Task: estimate the r²SCAN result for V_O with 2 added H near the m-HfO2(001)/a-SiO2 interface (z = 2.0 Å into amorphous SiO2, with z = 0 at interface 1) (remark: one site in one model; shallow levels aren't counted; the passivant doesn't stay bonded at the defect).
Answer: stable charge with the Fermi level at the VBM of monoclinic HfO2 4 e and stable charge with the Fermi level at the CBM of monoclinic HfO2 0.00 e

Q: What does GGA-PBEsol give for F diffusion along the Σ5 (001) twist grain boundary in bcc Mo (remark: the same calculation in r2SCAN missed its lab check)?
A: The segregation energy from its most stable site in bulk Mo (negative if bound) is -2.28 eV.